SevenNet-0 (machine-learned potential) run on MnCoPtNi [#25], biaxially strained by +0.5% in the (100) plane finished: E_strain = 0.651 meV per atom, average in-plane normal stress (+ tensile, − compressive) = 1.679 GPa
GGA-PBEsol run on zinc-blende GaAs [#216] finished: Hill shear modulus = 41.69 GPa, Hill-averaged Young's modulus = 104.5 GPa, elastic stiffness constant C11 = 109.3 GPa, elastic stiffness constant C12 = 51.30 GPa, elastic stiffness constant C44 = 53.18 GPa; vs measured: shear modulus = 48.8 GPa (zincblende, isotropic polycrystal average), Young's modulus = 117 GPa, C11 = 121.1 GPa, C12 = 53.8 GPa (zincblende, 300 K, recommended value), C44 = 59.4 GPa (zinc blende, 300 K)
DFT-LDA run on CuInGeS4 [#82], biaxially strained by +2.4% in the (001) plane finished: conduction-band effective mass = 0.19 m_e
r²SCAN run on InAs [#123], in the InSb lattice finished: mean nearest-neighbour (NN) spacing = 3.048 Å, mean distance d_avg of the 6 nearest atoms from the As site = 3.066 Å